formula & space group & case & method & remark & result \\
\hline
Na$_3$Li$_3$As$_2$ & No. 64 & - & r2SCAN & - & V/N 20.2 Å³ per atom \\
(10-10)-oriented AuSi$_2$P$_3$ surface & No. 156 & - & r2SCAN & perhaps lowered by a distortion & surface energy σ 0.55 J/m^2 \\
Ta$_9$MnFe$_{10}$Sb$_{10}$ & No. 115 & - & r2SCAN & - & smallest principal value of the plasma frequency tensor 0.01 eV; ħω_p (largest principal component) 0.62 eV; ħω_p,a 0.62 eV; plasma frequency ω$_p$ along b 0.62 eV; c-axis plasma frequency 0.01 eV; r.m.s. velocity on the Fermi surface 1.39 10⁵ m/s \\
RbK2InAs2 & #57 & - & r²SCAN+rVV10 & - & crystal density 3.54 g/cm^3; decomposition energy ΔE$_d$ (compound minus competing phases) 0 meV atom⁻¹; E$_{coh}$ 2.51 eV atom⁻¹ \\
Fe2P-type palladium silicide & - & - & r2SCAN & - & r.m.s. velocity on the Fermi surface 7.44 10⁵ m/s; ħω_p,a 4.19 eV; plasma frequency ω$_p$ along b 4.19 eV; c-axis plasma frequency 4.94 eV \\
HfZr$_2$TiN$_4$ & No. 123 & spin-orbit: if heavy & Eliashberg theory (on r²SCAN's linear response, with PBEsol's spin-orbit correction) & - & intrinsic coherence length ξ$_0$ (r²SCAN, SOC-corrected where applicable) 28 nm; relative spread of the superconducting gap over the Fermi surface (r2SCAN, with any SOC correction) 51 %; r2SCAN λ⟨ω²⟩ with spin-orbit correction where applied 1155 meV² \\
CsPt$_2$SnGe & No. 107 & - & PBEsol & - & G 25 GPa; modulus of elasticity in tension 62 GPa \\
Pb$_3$GeTe$_4$ & No. 217 & - & r2SCAN & - & ε$_{inf}$ 21.87 \\